Simulation summary

reaction Rh(acac)(cod)* → Rh(cyclo[CCH2CH2CHCHCH2CH2CH])(acac)* + H* on Rh(100), acac: acetylacetonate, cod: 1,5-cyclooctadiene by rev-vdW-DF2 → length of the breaking C-H bond in the transition state 1.44 angstrom, ν‡ (magnitude of the imaginary frequency, fixed slab) 715 cm⁻¹, transition-state net Bader charge of the adsorbate -0.41 e, ZPE(TS) − ZPE(reactant state) -0.13 eV
elementary step C2H4* + * → CH2CH* + H* on Ir(100) by rev-vdW-DF2 → length of the breaking C-H bond in the transition state 1.47 angstrom, ν‡ (magnitude of the imaginary frequency, fixed slab) 687 cm⁻¹, transition-state net Bader charge of the adsorbate -0.26 e, ZPE(TS) − ZPE(reactant state) -0.19 eV
reaction Ru(chd)(CO)3* → Ru(cyclo[CH2CHCHCHCHCH])(CO)3* + H* on Ru(10-15) precovered with 11.8 H per nm², 1.69 nm² cell, chd: 1,3-cyclohexadiene by rev-vdW-DF2 → length of the breaking C-H bond in the transition state 1.71 angstrom, ν‡ (magnitude of the imaginary frequency, fixed slab) 647 cm⁻¹, transition-state net Bader charge of the adsorbate -1.27 e, ZPE(TS) − ZPE(reactant state) -0.26 eV